Crystal	Space group	System	Functional	Remark	Result
clean ruthenium (0001) surface	-	ordered monolayer of the alcohol C4H10O (R-OH → RO* + ½ H2, R = butyl), packing density 3.97 molecules/nm², 1 per supercell	BEEF-vdW on rev-vdW-DF2 geometries	this kind of calculation missed its lab check; such changes were mostly too negative	ΔΦ -1.78 eV
amorphous InGaZnO4 of low density (5.24 g/cm³)	-	In atom (bonded to 5 O; 3.78 Å from the defect) at interstitial H (charge -1; as a hydroxyl; nearest metals Zn at 2.3 Å, Zn at 2.6 Å, In at 2.9 Å, In at 3.0 Å and In at 3.3 Å)	r²SCAN	not checked against measurements; a learned potential made the glass; metals trap two of the electrons, and in HSE06 such forms are almost never as stable as charge +1; without the cell's charged background, about 0.2 eV higher per unit of positive charge; with the core hole its sign may differ	initial-state chemical shift of the In 1s binding energy from its mean in the defect-free film -0.10 eV; In 1s binding energy shift in the initial-state approximation, relative to the same atom without the defect 0.09 eV
amorphous CaMgSi2O6	-	reaction Si-O + H2O → Si-OH + H-O of one molecule with one Si-O bond, at one 1.59 Å bond picked as typical, with the attacked Si bonded to 4 O, and the leaving O to 1 Si and 2 Ca at angles of 129° and 130° to the bond	r2SCAN+rVV10	a learned potential made the glass; other bonds change too	ZPVE contribution to the reactant-complex energy (w.r.t. the infinitely separated molecule and glass) 0.12 eV
TiCl2(ads) → TiCl(ads) + Cl(ads) on Al-terminated Al3Ti(110)	-	-	RPBE//rev-vdW-DF2	this method puts whole depositions too far uphill	reaction energy at infinite separation of the adsorbed species 0.40 eV
polar orthorhombic Pca2₁ Hf0.5Zr0.5O2 with an O vacancy at the 180° domain wall on (100)	-	unreversed tetragonal mode, in-register polar layers, c-layered cations, q = 0, O site (CN = 4) at nonpolar parent position (0.25, 0.25, 0.25), ADW = 51 Å² per defect, DW motion via intra-tetrahedral O displacement	r2SCAN+rVV10	not checked against measurements; depends on the cell's width	clean-wall barrier for an equal wall area 0.281 eV
an extra Mo atom in amorphous Ni60Nb40	-	relaxed from the largest voids, mean over sites	r²SCAN	a learned potential made the glass	atoms-in-molecules (AIM) charge on Mo at the saddle of the easiest diffusion jump 0.10 e; Bader volume of Mo at the saddle point of the lowest-barrier hop 16.2 Å^3; on-site magnetic moment of molybdenum at the saddle point of the lowest-activation-energy hop 0.0 μB; NN distance of Mo (saddle point, lowest-barrier hop) 2.39 Å
moly disilicide	I4/mmm	Ti_i diffusion	r²SCAN	-	Ti magnetic moment at the saddle point 0.0 μB; transition-state relaxation volume 26.0 Å^3; minimum Ti-Si distance at the transition state 2.09 Å; minimum Ti-Mo distance at the transition state 2.44 Å
aqueous conversion of [VO(O2)(OH)(H2O)3] (distorted pentagonal bipyramidal, singlet, ligand bound by 2 O) to [VO(HO2)(OH)2] (tetrahedral, singlet, ligand bound by 1 O, protonated at O)	-	balanced by liquid water; ligand, in any protonation state: peroxide	r2SCAN-D4/SMD//B3LYP-D4 with no outer waters	not checked against measurements	standard Gibbs free energy change at 25 °C -19.5 kJ/mol
non-crystalline In–Ga–Zn oxide with [In]:[Ga]:[Zn] = 3:2:1	-	In atom (bonded to 5 O; 3.28 Å from the defect) at interstitial H (charge -1; as H on metal; nearest metals In at 1.9 Å, In at 1.9 Å, Zn at 2.7 Å, In at 3.2 Å and In at 3.3 Å)	HSE06 on r2SCAN geometries	such values missed their lab check, which had only other elements; a learned potential made the glass; usually not the lowest form at this charge	indium-115 quadrupolar coupling C_Q -105 MHz
gaseous YEtCl2	-	name: dichloro(ethyl)yttrium	ωB97M-V without VV10//ωB97X-D3(BJ)	-	permanent dipole moment (PDM) 2.90 D
gaseous Mo(NH2)	-	name: amidomolybdenum	ωB97X-D3(BJ)	a structure keeps a stray imaginary mode	Mo–N interatomic distance 1.971 Å
polar orthorhombic (Pca21) ZrO2 with Ga on 6.25% of the cation sites and compensating vacancies on 1.56% of the O sites	-	(111) film at +1% biaxial strain, one quasi-random Zr30Ga2O63 cell, single domain, axis 1 the long one and 3 along the polarization as counted from fluorite	DFT-LDA	not checked against measurements	elastic stiffness constant C44 68 GPa; elastic stiffness constant C55 60 GPa; elastic stiffness constant C66 100 GPa
the aqueous cleavage of the Si-F bond of SiH(SiH3)2-F (a cluster model of silicon after a halogen's etch) by acid hydrolysis with H3O⁺	-	3 further explicit waters, etchant at 1 mol/L, associative path	ωB97M-V/SMD//B3LYP-D4	this method missed its lab check; no saddle was found, so a constrained structure stands in for it; probably too high, as the hydronium must stay beside the bond	electronic energy ΔE of the first TS (formation of the silicon-oxygen bond) with the isolated reactants as zero 13.7 kJ/mol
one Rh atom on suspended single-layer 1H-TaS2 with one O substituting for S on the upper side	-	-	RPBE on rev-vdW-DF2 geometries	not checked against measurements; a trap on the path costs more to leave	Ea for penetration of the sheet from above, from the landing site 2.10 eV; activation energy for passing through the sheet from below, starting from the landing site 2.72 eV
gaseous BN⁺	-	quartet, cation of: boron mononitride	PBE0-D3(BJ)//ωB97X-D3(BJ)	the doublet is spin-contaminated, so the true gap may differ much	electronic energy of the S = 1/2 state relative to the S = 3/2 state 0.31 eV
sinoite (disilicon dinitride oxide)	-	Ti_i, Δμi = 0 for all elements, relative to the elemental phases	rev-vdW-DF2 with HSE06 band edges	a lower state may be missing; an unsure finite-size correction; not checked against measurements	formation energy with the Fermi level at midgap 2.77 eV; favored charge state for the Fermi level at the gap center 2 e